Formula	Symmetry	System	experiment	Method	Remark	Result
MnPt2Ni9	P4/mmm, #123	-	-	DFT (PBEsol)	-	net magnetic moment μ 0.78 μ_B/atom
cubic perovskite KMnF3	Pm-3m, #221	-	ordered moment = 5 μB (perovskite, for Mn)	DFT-LDA	not the ground state	maximum local spin moment 4.890 Bohr magnetons
Sc2YLuO6	P3m1, #156	-	-	SevenNet-l3i5 (machine-learned potential)	-	frequency of the lowest Γ-point optical mode (negative values denote imaginary frequencies) 69.79 1/cm
MgSiAs2	Pna21, #33	-	-	DFT (PBEsol)	-	average volume per atom 23.5 Å³ per atom
TaV3O8	Cmmm	+0.8% biaxial strain in the (100) plane	-	DFT (PBE)	-	maximum local spin moment 1.335 Bohr magnetons
GaAl7P8	Pm	-2% uniaxial strain along [010]	-	DFT (PBEsol)	-	ε_s 10.8
Ta4PtAl11	C222, #21	-	-	MACE-MPA-0 (machine-learned potential)	-	incompressibility 173 GPa
B1 AlN	-	+1% uniaxial strain along [111]	-	SevenNet-l3i5 (machine-learned potential)	-	total energy per atom referenced to zero strain 1.574 meV per atom; axial stress under uniaxial loading (tensile positive) 5.987 GPa